1. beta-silicon nitride (space group P6₃/m), silicon–hydrogen defect pair (Si_{N}–Hᵢ), charge 0, on the N site with 3 Si at 1.73 to 1.74 Å, atom: N with 3 Si at 1.76 Å, 4.7 Å from the defect: r2SCAN ΔSCF (remark: such values missed their lab check) core-level N 1s binding-energy shift (relative to the same site in the perfect crystal) 0.33 eV, core-level N 1s binding-energy shift (relative to the mean over N's sites in the perfect crystal) 0.43 eV, initial-state part of the N 1s shift (relative to the same site in the perfect crystal) 0.47 eV, final-state (screening) part of the N 1s shift (relative to the same site in the perfect crystal) -0.14 eV
2. α-cristobalite SiO₂(101) with 4.9 Q³ silanols/nm², N atom (in C3H9NSi; bonded to 2 C and Si; accepting an H bond from O) of the adsorbed product of the step O-SiMe2(NMe2)* + H → O-SiMe(NMe2)* + CH4 (earlier: SiMe2(NMe2)2 binds at O-H and loses NMe2 as HNMe2), surface coverage 0.61 nm⁻²: PBEsol ΔSCF on r2SCAN+rVV10 geometries (remark: not checked against measurements; the product may have lower forms) core-level N 1s binding-energy shift (relative to N bonded to 2 C and Si in gaseous SiMe2(NMe2)2) 0.92 eV
3. amorphous HfO2 with 6.7 OH per nm², N atom (in C11H24HfN3; bonded to H, 2 C and Hf; donating an H bond to O) of reacted HfCp(NMe2)3 (split into C9H17HfN2 (on O) and C2H7N (with H from the slab, with no bond to the surface)), coverage 0.84 per nm²: HSE06 ΔSCF on r2SCAN+rVV10 geometries (remark: not checked against measurements; one small patch, and a learned potential made the glass; other products may be lower) core-level N 1s binding-energy shift (relative to N bonded to 2 C and Hf in gaseous HfCp(NMe2)3) 0.58 eV